First-principles data

Task: estimate the PET-OMat-S (machine-learned potential) result for titanium nitride (TiN) (space group Fm-3m) (with the lattice vectors of HfN).
Answer: G_VRH 84.17 GPa, Young's modulus (Voigt–Reuss–Hill average) 206.0 GPa, C11 181.8 GPa, C12 95.37 GPa, C44 131.3 GPa and νH 0.224
As measured, unstrained TiN (Fm-3m) has a Young's modulus of 340 GPa and a Poisson's ratio of 0.22 (ceramic). As measured, unstrained TiN (cubic, Fm-3m) has a shear modulus of 192 GPa, a C11 of 625 GPa, a C12 of 165 GPa and a C44 of 163 GPa.

Task: estimate the SevenNet-0 (machine-learned potential) result for potassium bismuth niobium oxide (K2BiNbO6) (space group P4/mmm).
Answer: C44 61.56 GPa